r2SCAN+rVV10 gives a shorted capacitor of tetragonal (P42/nmc) ZrO2 (100) between RuAl(110) electrodes (8 cation planes thick, clamped to the polar phase's lattice, pseudocubic indices, fourfold axis in the plane along the polar phase's long axis, CsCl-type RuAl strained to fit the film, abrupt single-domain model, at the wider of its two interfaces) (remark: not checked against measurements) a density of atomic contacts across the interface between film-side Zr and electrode-side Ru of 13.8 per nm², a minimum d(Zr–Ru) across the interface (film Zr, electrode Ru) of 2.69 Å, an average Zr–Ru contact length (Zr in the film, Ru in the electrode) of 3.12 Å, a density of atomic contacts across the interface between film-side Zr and electrode-side Al of 11.3 per nm², a minimum d(Zr–Al) across the interface (film Zr, electrode Al) of 2.90 Å and an average Zr–Al contact length (Zr in the film, Al in the electrode) of 3.14 Å.